First-principles data

According to HSE06 (partly with r2SCAN force constants) + T-matrix and Boltzmann transport, Er on In's site in ZnInGaO4 in R3m (ordered model, neutral, 1e20 defects/cm³, 300 K, relaxation-time approximation) (remark: the same calculation in r2SCAN missed its lab check; the real, disordered material conducts heat much less well) has a phonon frequency at 50% cumulative lattice thermal conductivity of 1.7 THz and a mean free path below which phonons carry 50% of the heat of 180 nm. At the r2SCAN ΔSCF on r2SCAN+rVV10 geometries level, an O atom (bonded to H and O, and to Si of the surface; donating an H bond to O) of intact adsorbed H2O2 on dried amorphous SiO$_2$ substrate with exposed, strained silicon sites and 1.4 × 10¹⁴ free OH groups per cm² (surface coverage 0.69 nm⁻²) (remark: not checked against measurements; one small patch, and a learned potential made the glass; the surface is metastable, as it has a lower form) shows an initial-state part of the O 1s shift (relative to O bonded to H and O in gaseous H2O2) of 2.54 eV. According to rev-vdW-DF2, the reaction Al(CH3)3* → Al(CH3)2* + CH3* on Al/Ni-terminated NiAl(110) precovered with 5.3 CH3 per nm² (0.94 nm² cell) (remark: the saddle has no imaginary mode on a rigid slab) has a stretched Al-C bond length in the TS geometry (bond breaking) of 2.20 Å, a Bader charge on the adsorbate in the transition state (net) of -0.12 e and a change in forward activation energy on including zero-point energy of -0.01 eV. At the RPBE//rev-vdW-DF2 level, the reaction RuCp2* → Ru(cyclo[CCHCHCHCH])(Cp)* + H* on Ru(0001) precovered with 5.0 O per nm² (simulation cell of 1.59 nm² in the surface plane) (remark: the reactant is unbound in this method, so this means little) shows a forward activation barrier from the adsorbed reactant of 0.60 eV. According to rev-vdW-DF2, the band of the O-H stretch of hydrogen-bonded OH bonded to two Hf (the lower in wavenumber of 2 such; one mode per cell) at the reacting site after the step O-H* + HfCl4 → O-HfCl3* + HCl on hydroxylated (001) surface of monoclinic HfO$_2$ with 7.6 bridging OH groups per nm² (lateral cell size 1.1 nm²) (remark: not checked against measurements; the product may have lower forms) has an infrared band strength per cell for out-of-plane polarisation of 2.0 km/mol.